compound; space group; system; method; remark; result
rhombohedral Ge4SnSTe4; #166; -; PET-OMAD-S (machine-learned potential); without LO-TO splitting; highest optical phonon frequency at Γ 201 1/cm
Sr2SiTeSe3; P21/m; -; DFT-PBEsol; -; formation energy from the elements -1.29 eV/atom
tetragonal TiTaNiGa5; #123; lattice parameters set to TiTaNiAl5 values; DFT-HSE06; doubtful; "C44 80.99 GPa; νH 0.260; polycrystalline longitudinal sound velocity 5.099 km s⁻¹; polycrystalline transverse sound velocity 2.903 km s⁻¹; Debye temperature ΘD from the average sound velocity 387.3 K"
Y5AgSe8; I-4; +2.25% shear strain between [001] and [100]; DFT-r2SCAN; -; "threshold energy for strong absorption (10 per micrometer) 2.568 eV; spectral reflectance at 589 nm 31.25 %; refractive index at 589 nm 3.534; extinction coefficient k at 589 nm 0.059; refractive index at 193 nm 1.872; extinction coefficient k at 193 nm 1.929"